Simulation summary

1. calcium tungstate (CaWO4) (I41/a): G0W0 with spin-orbit coupling calculated band gap 6.46 eV
2. TmCsS2 (P63/mmc): DFT-HSE06 (remark: 4f levels left out) calculated band gap 2.99 eV